DFT results

According to MGGAC, BiCrI$_{6}$ (C2) has a net magnetic moment of 0.4 μB/atom.
At the r2SCAN-L level, BaMn$_{2}$NP (Cmcm) (remark: not the ground state) shows a net magnetic moment of 0.7 μB/atom.